Relaxed structures from a DFT study of the etch step (*N)2TiF2 + HCl(g) → (*N)TiClF2 + *NH (HCl breaking the Ti-N back bond; once the site has reacted with 1 HF; Ti in place of the reacting Si atom; the site also has a dative bond to *NH2) on β-Si3N4(0001) with 6.0 NH2 and 6.0 NH per nm²

They can include metastable forms, forms that only their symmetry keeps from distorting, and reference structures, such as a clean host or a free molecule. Many lattices were held, and may come from another functional. Learned potentials proposed many of the starting structures, and made any amorphous part.

A slab (1 Cl, 2 F, 45 H, 68 N, 44 Si and 1 Ti atoms), relaxed in r2SCAN+rVV10 with the first 60 atoms held:
161
Lattice="13.1581 0 0 -6.5791 11.3953 0 0 0 25" pbc="T T F"
H 10.907 0.976 6
H 6.859 1.361 6
H 1.971 1.461 6
H 4.328 4.775 6
H 0.28 5.159 6
H 8.55 5.26 6
H -2.251 8.573 6
H 6.859 8.958 6
H 1.971 9.058 6
H 4.546 1.866 6.36
H -0.657 2.727 6.36
H 9.269 3.005 6.359
H -2.033 5.664 6.36
H 5.922 6.525 6.36
H 2.689 6.803 6.359
H 4.546 9.463 6.36
H -0.657 10.323 6.36
H -3.89 10.602 6.359
N 8.772 0 7.197
Si 10.487 0.212 7.197
Si 7.731 1.379 7.197
Si 1.52 2.207 7.197
N -0.203 2.392 7.197
N 4.609 2.426 7.197
N 8.752 2.779 7.197
N 2.193 3.798 7.197
Si 3.908 4.011 7.197
Si 1.152 5.177 7.197
Si 8.099 6.006 7.197
N -1.97 6.225 7.197
N 6.376 6.191 7.197
N 2.173 6.577 7.197
N -4.386 7.597 7.197
Si -2.672 7.809 7.197
Si 7.731 8.975 7.197
Si 1.52 9.804 7.197
N -0.203 9.989 7.197
N 4.609 10.023 7.197
N -4.406 10.375 7.197
N 4.386 0 8.649
N 10.985 1.02 8.649
N 1.97 1.372 8.649
N 6.783 1.406 8.649
Si 5.059 1.591 8.649
Si -1.152 2.42 8.649
Si 9.251 3.586 8.649
N -2.193 3.799 8.649
N 4.406 4.818 8.649
N 0.203 5.205 8.649
N 8.549 5.171 8.649
Si -1.52 5.389 8.649
Si 5.427 6.218 8.649
Si 2.672 7.384 8.649
N 4.386 7.597 8.649
N -2.173 8.617 8.649
N 1.97 8.969 8.649
N 6.782 9.003 8.649
Si 5.059 9.188 8.649
Si -1.152 10.017 8.649
Si -3.908 11.183 8.649
N 8.782 -0.001 10.131
Si 10.501 0.198 10.108
Si 7.743 1.385 10.098
Si 1.512 2.202 10.125
N -0.22 2.402 10.103
N 4.617 2.416 10.091
N 8.753 2.795 10.094
N 2.194 3.792 10.14
Si 3.912 4.001 10.104
Si 1.158 5.181 10.105
Si 8.076 6.008 10.1
N -1.951 6.224 10.088
N 6.352 6.184 10.099
N 2.174 6.588 10.094
N 8.77 7.59 10.123
Si -2.669 7.803 10.101
Si 7.738 8.977 10.1
Si 1.51 9.803 10.102
N -0.213 9.987 10.09
N 4.624 10.011 10.095
N -4.379 10.359 10.081
N 1.937 1.322 11.549
N 6.805 1.412 11.549
Si 5.088 1.586 11.539
Si -1.212 2.443 11.515
Si 9.219 3.625 11.548
Si -1.507 5.406 11.548
Si -3.888 11.167 11.528
N 11.003 1.001 11.578
N 10.933 3.829 11.605
N 4.381 4.805 11.564
N 0.215 5.183 11.565
N 8.512 5.192 11.561
Si 5.406 6.2 11.564
Si 2.669 7.397 11.554
N 4.386 7.596 11.639
N -2.175 8.605 11.553
N 1.952 8.969 11.555
N 6.805 9.032 11.558
Si 5.085 9.178 11.552
Si -1.156 9.997 11.552
N -2.177 11.393 11.628
N 4.586 2.468 12.9
N 8.744 2.734 12.928
N 6.412 6.232 12.945
N -2.021 6.268 12.924
N 2.18 6.508 12.931
N -0.154 10.008 12.932
N 4.569 10.039 12.928
Si 10.464 0.193 13.036
Si 7.722 1.365 13.017
N -0.288 2.528 13.002
Si 3.871 4.01 13.03
Si 1.162 5.143 13.029
Si 8.109 6.044 13.021
Si -2.682 7.842 13.034
Si 7.722 9.003 13.036
Si 1.537 9.799 13.021
N -4.406 10.382 12.955
N 8.761 0.001 13.166
N 2.161 3.745 13.25
N -4.39 7.633 13.168
Ti 1.692 1.864 13.38
H -0.388 3.463 13.428
H -2.41 5.637 13.625
H 2.928 6.48 13.626
H 6.071 6.915 13.625
H 4.213 9.404 13.642
H -0.52 10.653 13.631
H 4.422 1.861 13.697
H -0.838 1.973 13.672
H 9.424 2.838 13.674
H -3.681 10.374 13.67
N 6.749 1.314 14.439
N 4.328 4.895 14.436
N 0.121 5.094 14.404
N 8.674 5.212 14.428
N -2.221 8.675 14.447
N 6.725 8.92 14.44
N 2.102 8.976 14.424
N 10.971 0.971 14.492
F 0.632 0.909 14.612
H 8.256 4.314 14.635
H 5.302 5.138 14.552
H -0.53 5.853 14.552
H 1.782 8.034 14.596
H -1.271 8.946 14.636
H 6.143 9.734 14.59
F 3.006 1.353 14.674
H 6.16 2.097 14.683
H 11.857 0.711 14.917
H 10.269 1.147 15.195
H -2.842 8.801 15.231
H 7.188 0.918 15.259
H 3.912 4.569 15.299
H 0.544 4.776 15.265
H 8.704 5.791 15.258
H 7.281 8.771 15.276
H 2.136 9.522 15.274
H 2.593 0.2 15.805
Cl -4.071 10.656 16.728

A slab (1 Cl, 2 F, 45 H, 68 N, 44 Si and 1 Ti atoms), relaxed in r2SCAN+rVV10 with the first 60 atoms held:
161
Lattice="13.1581 0 0 -6.5791 11.3953 0 0 0 25" pbc="T T F"
H 10.907 0.976 6
H 6.859 1.361 6
H 1.971 1.461 6
H 4.328 4.775 6
H 0.28 5.159 6
H 8.55 5.26 6
H -2.251 8.573 6
H 6.859 8.958 6
H 1.971 9.058 6
H 4.546 1.866 6.36
H -0.657 2.727 6.36
H 9.269 3.005 6.359
H -2.033 5.664 6.36
H 5.922 6.525 6.36
H 2.689 6.803 6.359
H 4.546 9.463 6.36
H -0.657 10.323 6.36
H -3.89 10.602 6.359
N 8.772 0 7.197
Si 10.487 0.212 7.197
Si 7.731 1.379 7.197
Si 1.52 2.207 7.197
N -0.203 2.392 7.197
N 4.609 2.426 7.197
N 8.752 2.779 7.197
N 2.193 3.798 7.197
Si 3.908 4.011 7.197
Si 1.152 5.177 7.197
Si 8.099 6.006 7.197
N -1.97 6.225 7.197
N 6.376 6.191 7.197
N 2.173 6.577 7.197
N -4.386 7.597 7.197
Si -2.672 7.809 7.197
Si 7.731 8.975 7.197
Si 1.52 9.804 7.197
N -0.203 9.989 7.197
N 4.609 10.023 7.197
N -4.406 10.375 7.197
N 4.386 0 8.649
N 10.985 1.02 8.649
N 1.97 1.372 8.649
N 6.783 1.406 8.649
Si 5.059 1.591 8.649
Si -1.152 2.42 8.649
Si 9.251 3.586 8.649
N -2.193 3.799 8.649
N 4.406 4.818 8.649
N 0.203 5.205 8.649
N 8.549 5.171 8.649
Si -1.52 5.389 8.649
Si 5.427 6.218 8.649
Si 2.672 7.384 8.649
N 4.386 7.597 8.649
N -2.173 8.617 8.649
N 1.97 8.969 8.649
N 6.782 9.003 8.649
Si 5.059 9.188 8.649
Si -1.152 10.017 8.649
Si -3.908 11.183 8.649
N 8.777 0.006 10.128
Si 10.498 0.202 10.109
Si 7.737 1.393 10.101
Si 1.512 2.213 10.093
N -0.218 2.405 10.107
N 4.627 2.417 10.091
N 8.768 2.791 10.097
N 2.196 3.803 10.149
Si 3.92 3.997 10.111
Si 1.164 5.188 10.091
Si 8.082 6.001 10.102
N -1.961 6.208 10.093
N 6.356 6.177 10.097
N 2.176 6.595 10.097
N 8.772 7.587 10.127
Si -2.667 7.796 10.102
Si 7.74 8.978 10.099
Si 1.508 9.812 10.098
N -0.216 9.987 10.093
N 4.622 10.012 10.096
N -4.391 10.37 10.087
N 1.997 1.339 11.462
N 0.211 5.203 11.544
Si 2.672 7.421 11.548
N 1.959 8.986 11.549
Si -3.899 11.173 11.547
N 10.999 0.999 11.578
N 6.79 1.426 11.551
Si 5.067 1.577 11.551
Si -1.153 2.409 11.567
Si 9.248 3.598 11.559
N 4.393 4.798 11.575
N 8.542 5.172 11.553
Si -1.515 5.389 11.554
Si 5.411 6.198 11.562
N 4.388 7.596 11.644
N -2.161 8.589 11.555
N 6.8 9 11.551
Si 5.088 9.18 11.553
Si -1.156 9.993 11.559
N -2.182 3.793 11.677
N -2.18 11.379 11.652
H 2.208 1.965 12.238
N 4.525 2.44 12.92
N 8.745 2.721 12.936
N -2.032 6.239 12.941
N 6.431 6.218 12.927
N 2.158 6.577 12.948
N -0.155 9.986 12.942
N 4.584 10.048 12.936
N -4.439 10.339 12.928
Si 10.458 0.198 13.033
H 0.294 1.44 13.047
Si 7.707 1.36 13.015
Si 1.175 5.193 12.961
Si 8.12 6.014 13.011
Si -2.676 7.833 13.029
Si 7.724 8.963 13.024
Si 1.536 9.801 13.021
N -0.207 2.335 13.066
Si 3.91 4.026 13.064
N 8.753 0 13.152
N -4.38 7.599 13.174
N 2.206 3.878 13.332
H 4.16 1.808 13.63
H 9.47 2.733 13.649
H -2.554 5.623 13.571
H 2.94 6.483 13.601
H 6.083 6.875 13.627
H 4.209 9.412 13.641
H -0.515 10.641 13.636
H -3.802 10.446 13.713
H -0.951 2.249 13.765
H -0.81 5.107 14.325
N 6.714 1.291 14.419
N 4.419 4.916 14.442
N 0.197 5.05 14.422
N 8.691 5.178 14.415
N -2.233 8.715 14.436
N 6.729 8.867 14.433
N 2.129 9.007 14.431
N 10.842 1.006 14.51
H 6.042 2.024 14.595
H 8.336 4.244 14.575
H 5.4 5.102 14.586
H 1.846 8.058 14.618
H -1.256 8.891 14.613
H 6.104 9.642 14.607
Ti 1.246 3.168 14.873
H 11.73 0.97 14.992
H 10.098 1.016 15.193
Cl 2.381 1.21 15.177
H 0.467 5.688 15.165
H 7.147 0.964 15.271
H 3.929 4.708 15.304
H 8.658 5.727 15.265
H -2.729 8.466 15.281
H 7.246 8.641 15.274
H 2.154 9.568 15.272
F -0.285 2.685 15.761
F 2.06 4.091 16.18

A slab (1 Cl, 2 F, 45 H, 68 N, 44 Si and 1 Ti atoms), relaxed in r2SCAN+rVV10 with the first 60 atoms held:
161
Lattice="13.1581 0 0 -6.5791 11.3953 0 0 0 25" pbc="T T F"
H 10.907 0.976 6
H 6.859 1.361 6
H 1.971 1.461 6
H 4.328 4.775 6
H 0.28 5.159 6
H 8.55 5.26 6
H -2.251 8.573 6
H 6.859 8.958 6
H 1.971 9.058 6
H 4.546 1.866 6.36
H -0.657 2.727 6.36
H 9.269 3.005 6.359
H -2.033 5.664 6.36
H 5.922 6.525 6.36
H 2.689 6.803 6.359
H 4.546 9.463 6.36
H -0.657 10.323 6.36
H -3.89 10.602 6.359
N 8.772 0 7.197
Si 10.487 0.212 7.197
Si 7.731 1.379 7.197
Si 1.52 2.207 7.197
N -0.203 2.392 7.197
N 4.609 2.426 7.197
N 8.752 2.779 7.197
N 2.193 3.798 7.197
Si 3.908 4.011 7.197
Si 1.152 5.177 7.197
Si 8.099 6.006 7.197
N -1.97 6.225 7.197
N 6.376 6.191 7.197
N 2.173 6.577 7.197
N -4.386 7.597 7.197
Si -2.672 7.809 7.197
Si 7.731 8.975 7.197
Si 1.52 9.804 7.197
N -0.203 9.989 7.197
N 4.609 10.023 7.197
N -4.406 10.375 7.197
N 4.386 0 8.649
N 10.985 1.02 8.649
N 1.97 1.372 8.649
N 6.783 1.406 8.649
Si 5.059 1.591 8.649
Si -1.152 2.42 8.649
Si 9.251 3.586 8.649
N -2.193 3.799 8.649
N 4.406 4.818 8.649
N 0.203 5.205 8.649
N 8.549 5.171 8.649
Si -1.52 5.389 8.649
Si 5.427 6.218 8.649
Si 2.672 7.384 8.649
N 4.386 7.597 8.649
N -2.173 8.617 8.649
N 1.97 8.969 8.649
N 6.782 9.003 8.649
Si 5.059 9.188 8.649
Si -1.152 10.017 8.649
Si -3.908 11.183 8.649
N 8.782 -0.001 10.132
Si 10.501 0.198 10.108
Si 7.743 1.384 10.098
Si 1.512 2.202 10.125
N -0.219 2.402 10.102
N 4.617 2.416 10.09
N 8.754 2.794 10.094
N 2.194 3.792 10.139
Si 3.912 4.002 10.104
Si 1.159 5.181 10.104
Si 8.076 6.008 10.1
N -1.951 6.224 10.087
N 6.352 6.185 10.099
N 2.175 6.588 10.094
N 8.77 7.59 10.123
Si -2.668 7.803 10.102
Si 7.738 8.976 10.1
Si 1.51 9.802 10.102
N -0.213 9.986 10.091
N 4.624 10.011 10.096
N -4.38 10.359 10.081
N 1.938 1.323 11.55
N 6.805 1.412 11.549
Si 5.088 1.586 11.539
Si -1.212 2.442 11.515
Si 9.219 3.624 11.547
Si -1.507 5.405 11.546
Si -3.887 11.167 11.528
N 11.003 1.001 11.578
N 10.933 3.828 11.604
N 4.381 4.807 11.563
N 0.215 5.182 11.564
N 8.512 5.191 11.56
Si 5.406 6.201 11.564
Si 2.669 7.397 11.554
N 4.387 7.598 11.641
N -2.175 8.604 11.554
N 1.953 8.97 11.555
N 6.806 9.031 11.559
Si 5.086 9.18 11.554
Si -1.156 9.996 11.552
N -2.177 11.393 11.63
N 4.586 2.471 12.898
N 8.742 2.733 12.927
N 6.413 6.23 12.945
N -2.021 6.265 12.92
N 2.178 6.509 12.93
N -0.154 10.008 12.933
N 4.572 10.042 12.93
Si 10.464 0.195 13.037
Si 7.721 1.364 13.017
N -0.285 2.527 13
Si 3.872 4.013 13.029
Si 1.16 5.145 13.028
Si 8.11 6.041 13.021
Si -2.681 7.838 13.038
Si 7.723 9 13.037
Si 1.538 9.798 13.021
N -4.407 10.38 12.953
N 8.761 0 13.164
N 2.161 3.749 13.249
N -4.39 7.63 13.168
Ti 1.694 1.869 13.378
H -0.39 3.46 13.43
H -2.401 5.636 13.627
H 2.923 6.485 13.628
H 6.072 6.911 13.627
H 4.218 9.407 13.644
H -0.516 10.66 13.628
H 4.427 1.866 13.697
H -0.827 1.964 13.669
H 9.417 2.846 13.676
H -3.694 10.394 13.68
N 6.745 1.312 14.437
N 4.328 4.896 14.436
N 0.119 5.095 14.404
N 8.675 5.203 14.427
N 6.729 8.922 14.443
N 2.105 8.977 14.423
N 10.969 0.973 14.492
N -2.207 8.632 14.465
F 0.639 0.914 14.615
H 8.247 4.312 14.635
H 5.302 5.138 14.555
H -0.528 5.857 14.556
H 1.777 8.039 14.604
H -1.266 8.951 14.623
H 6.15 9.738 14.595
F 3.014 1.356 14.672
H 6.158 2.095 14.683
H 11.848 0.714 14.929
H 10.268 1.201 15.181
H -2.844 8.871 15.21
H 7.168 0.9 15.257
H 3.91 4.571 15.298
H 0.545 4.776 15.264
H 8.715 5.783 15.256
H 7.284 8.766 15.279
H 2.156 9.528 15.27
H 2.653 0.229 15.802
Cl -3.974 10.679 16.726

A slab (1 Cl, 2 F, 45 H, 68 N, 44 Si and 1 Ti atoms), relaxed in r2SCAN+rVV10 with the first 60 atoms held:
161
Lattice="13.1581 0 0 -6.5791 11.3953 0 0 0 25" pbc="T T F"
H 10.907 0.976 6
H 6.859 1.361 6
H 1.971 1.461 6
H 4.328 4.775 6
H 0.28 5.159 6
H 8.55 5.26 6
H -2.251 8.573 6
H 6.859 8.958 6
H 1.971 9.058 6
H 4.546 1.866 6.36
H -0.657 2.727 6.36
H 9.269 3.005 6.359
H -2.033 5.664 6.36
H 5.922 6.525 6.36
H 2.689 6.803 6.359
H 4.546 9.463 6.36
H -0.657 10.323 6.36
H -3.89 10.602 6.359
N 8.772 0 7.197
Si 10.487 0.212 7.197
Si 7.731 1.379 7.197
Si 1.52 2.207 7.197
N -0.203 2.392 7.197
N 4.609 2.426 7.197
N 8.752 2.779 7.197
N 2.193 3.798 7.197
Si 3.908 4.011 7.197
Si 1.152 5.177 7.197
Si 8.099 6.006 7.197
N -1.97 6.225 7.197
N 6.376 6.191 7.197
N 2.173 6.577 7.197
N -4.386 7.597 7.197
Si -2.672 7.809 7.197
Si 7.731 8.975 7.197
Si 1.52 9.804 7.197
N -0.203 9.989 7.197
N 4.609 10.023 7.197
N -4.406 10.375 7.197
N 4.386 0 8.649
N 10.985 1.02 8.649
N 1.97 1.372 8.649
N 6.783 1.406 8.649
Si 5.059 1.591 8.649
Si -1.152 2.42 8.649
Si 9.251 3.586 8.649
N -2.193 3.799 8.649
N 4.406 4.818 8.649
N 0.203 5.205 8.649
N 8.549 5.171 8.649
Si -1.52 5.389 8.649
Si 5.427 6.218 8.649
Si 2.672 7.384 8.649
N 4.386 7.597 8.649
N -2.173 8.617 8.649
N 1.97 8.969 8.649
N 6.782 9.003 8.649
Si 5.059 9.188 8.649
Si -1.152 10.017 8.649
Si -3.908 11.183 8.649
Si 10.5 0.195 10.109
Si 7.745 1.383 10.095
Si 1.502 2.187 10.147
N -0.227 2.401 10.11
N 4.617 2.417 10.089
N 8.754 2.793 10.091
Si 3.911 3.998 10.104
Si 1.161 5.177 10.104
Si 8.077 6.007 10.099
N -1.948 6.225 10.088
N 6.353 6.185 10.095
N 2.178 6.582 10.089
N 8.769 7.591 10.123
Si -2.669 7.803 10.099
Si 7.737 8.979 10.101
Si 1.509 9.805 10.099
N -0.213 9.989 10.087
N 4.626 10.011 10.096
N -4.374 10.358 10.078
N 2.203 11.393 10.122
N 2.193 3.782 10.173
N 6.809 1.411 11.542
Si 5.097 1.597 11.541
Si -1.225 2.43 11.522
Si 9.215 3.618 11.547
Si -1.506 5.398 11.546
Si 2.675 7.405 11.539
N -2.173 8.612 11.547
N 1.946 8.968 11.547
Si -1.155 10.007 11.546
Si -3.876 11.174 11.518
N 4.407 0.011 11.617
N 10.995 0.99 11.584
N 1.885 1.298 11.583
N 10.93 3.825 11.601
N 4.381 4.811 11.561
N 0.22 5.18 11.564
N 8.511 5.187 11.556
Si 5.408 6.207 11.557
N 4.391 7.601 11.628
N 6.807 9.044 11.563
Si 5.084 9.186 11.559
N 4.637 2.483 12.912
N 8.74 2.729 12.927
N 6.414 6.232 12.935
N -2.03 6.262 12.918
N 2.191 6.519 12.91
N -0.166 10.001 12.932
N 4.539 10.023 12.937
N -4.368 10.364 12.945
Si 10.453 0.186 13.047
Si 7.716 1.36 13.015
N -0.346 2.511 13.035
Si 3.926 4.015 13.032
Si 1.151 5.186 13.035
Si 8.109 6.039 13.013
Si -2.679 7.84 13.015
Si 7.728 8.996 13.035
Si 1.527 9.792 13.016
N 2.169 11.386 13.148
N -4.383 7.626 13.16
N 2.187 3.767 13.333
H -0.307 3.475 13.378
Ti 1.426 1.437 13.482
H 4.298 1.846 13.631
H -2.445 5.631 13.605
H 2.92 6.508 13.623
H 6.073 6.914 13.616
H 4.167 9.381 13.635
H -3.62 10.324 13.639
H -0.518 10.662 13.625
H -1.007 2.105 13.719
H 9.443 2.8 13.657
F 0.169 0.226 13.956
F 2.952 1.11 14.442
N 6.744 1.291 14.433
H 2.108 3.648 14.357
N 4.362 4.909 14.441
N 0.165 5.19 14.415
N 8.673 5.206 14.42
N -2.238 8.72 14.425
N 6.732 8.863 14.434
N 2.083 8.967 14.422
N 10.86 1.018 14.509
H -0.583 5.855 14.519
H 8.291 4.287 14.599
H 5.34 5.129 14.571
H 1.746 8.033 14.61
H -1.262 8.913 14.599
H 6.155 9.667 14.642
H 6.097 2.033 14.65
H 11.718 0.806 15.005
H 10.1 1.169 15.157
H 0.293 4.547 15.19
H 7.172 0.906 15.263
H 3.931 4.621 15.311
H 8.668 5.764 15.264
H -2.728 8.473 15.274
H 7.253 8.595 15.261
H 2.135 9.52 15.267
Cl 0.85 2.421 15.801

A slab (1 Cl, 2 F, 45 H, 68 N, 44 Si and 1 Ti atoms), relaxed in r2SCAN+rVV10 with the first 60 atoms held:
161
Lattice="13.1581 0 0 -6.5791 11.3953 0 0 0 25" pbc="T T F"
H 10.907 0.976 6
H 6.859 1.361 6
H 1.971 1.461 6
H 4.328 4.775 6
H 0.28 5.159 6
H 8.55 5.26 6
H -2.251 8.573 6
H 6.859 8.958 6
H 1.971 9.058 6
H 4.546 1.866 6.36
H -0.657 2.727 6.36
H 9.269 3.005 6.359
H -2.033 5.664 6.36
H 5.922 6.525 6.36
H 2.689 6.803 6.359
H 4.546 9.463 6.36
H -0.657 10.323 6.36
H -3.89 10.602 6.359
N 8.772 0 7.197
Si 10.487 0.212 7.197
Si 7.731 1.379 7.197
Si 1.52 2.207 7.197
N -0.203 2.392 7.197
N 4.609 2.426 7.197
N 8.752 2.779 7.197
N 2.193 3.798 7.197
Si 3.908 4.011 7.197
Si 1.152 5.177 7.197
Si 8.099 6.006 7.197
N -1.97 6.225 7.197
N 6.376 6.191 7.197
N 2.173 6.577 7.197
N -4.386 7.597 7.197
Si -2.672 7.809 7.197
Si 7.731 8.975 7.197
Si 1.52 9.804 7.197
N -0.203 9.989 7.197
N 4.609 10.023 7.197
N -4.406 10.375 7.197
N 4.386 0 8.649
N 10.985 1.02 8.649
N 1.97 1.372 8.649
N 6.783 1.406 8.649
Si 5.059 1.591 8.649
Si -1.152 2.42 8.649
Si 9.251 3.586 8.649
N -2.193 3.799 8.649
N 4.406 4.818 8.649
N 0.203 5.205 8.649
N 8.549 5.171 8.649
Si -1.52 5.389 8.649
Si 5.427 6.218 8.649
Si 2.672 7.384 8.649
N 4.386 7.597 8.649
N -2.173 8.617 8.649
N 1.97 8.969 8.649
N 6.782 9.003 8.649
Si 5.059 9.188 8.649
Si -1.152 10.017 8.649
Si -3.908 11.183 8.649
N 8.782 -0.001 10.131
Si 10.501 0.198 10.108
Si 7.743 1.385 10.098
Si 1.512 2.202 10.125
N -0.219 2.402 10.103
N 4.618 2.416 10.091
N 8.753 2.795 10.094
N 2.194 3.792 10.14
Si 3.912 4.002 10.104
Si 1.158 5.181 10.105
Si 8.076 6.008 10.1
N -1.951 6.224 10.088
N 6.351 6.184 10.099
N 2.174 6.588 10.094
N 8.77 7.59 10.123
Si -2.669 7.803 10.101
Si 7.738 8.976 10.1
Si 1.51 9.803 10.102
N -0.212 9.987 10.09
N 4.624 10.011 10.095
N -4.379 10.359 10.08
N 1.937 1.322 11.549
N 6.805 1.412 11.549
Si 5.088 1.586 11.539
Si -1.211 2.443 11.515
Si 9.219 3.624 11.548
Si -1.507 5.407 11.549
Si -3.888 11.167 11.528
N 11.003 1.001 11.578
N 10.933 3.829 11.606
N 4.381 4.806 11.565
N 0.215 5.183 11.565
N 8.512 5.192 11.561
Si 5.406 6.2 11.565
Si 2.669 7.397 11.554
N 4.386 7.597 11.64
N -2.175 8.606 11.551
N 1.953 8.969 11.555
N 6.805 9.031 11.559
Si 5.085 9.179 11.553
Si -1.156 9.998 11.551
N -2.177 11.393 11.628
N 4.587 2.468 12.9
N 8.743 2.733 12.928
N 6.412 6.232 12.946
N -2.022 6.268 12.925
N 2.179 6.508 12.932
N -0.153 10.006 12.931
N 4.57 10.04 12.929
Si 10.464 0.194 13.036
Si 7.721 1.364 13.017
N -0.286 2.527 13.001
Si 3.871 4.01 13.03
Si 1.162 5.142 13.029
Si 8.109 6.044 13.02
Si -2.682 7.843 13.032
Si 7.723 9.004 13.037
Si 1.537 9.799 13.021
N -4.405 10.382 12.955
N 8.762 0.001 13.166
N -4.389 7.633 13.168
N 2.161 3.744 13.25
Ti 1.693 1.862 13.38
H -0.387 3.461 13.428
H -2.416 5.637 13.623
H 2.926 6.48 13.627
H 6.072 6.917 13.626
H 4.215 9.405 13.643
H -0.526 10.64 13.636
H 4.421 1.86 13.696
H -0.836 1.971 13.67
H 9.423 2.84 13.674
H -3.676 10.368 13.668
N 6.75 1.311 14.44
N 4.325 4.895 14.437
N 0.12 5.091 14.403
N 8.675 5.207 14.427
N -2.226 8.696 14.436
N 6.726 8.922 14.441
N 2.1 8.977 14.424
N 10.971 0.973 14.491
H -0.534 5.847 14.549
F 0.632 0.908 14.61
H 8.252 4.312 14.629
H 5.3 5.137 14.556
H 1.779 8.036 14.601
H -1.27 8.935 14.639
H 6.141 9.735 14.588
F 3.008 1.35 14.672
H 6.158 2.091 14.685
H 11.854 0.714 14.922
H 10.269 1.174 15.188
H -2.837 8.769 15.236
H 7.191 0.913 15.258
H 3.908 4.569 15.298
H 0.539 4.77 15.265
H 8.701 5.785 15.258
H 7.284 8.779 15.277
H 2.148 9.525 15.272
H 2.605 0.2 15.811
Cl -4.068 10.665 16.743
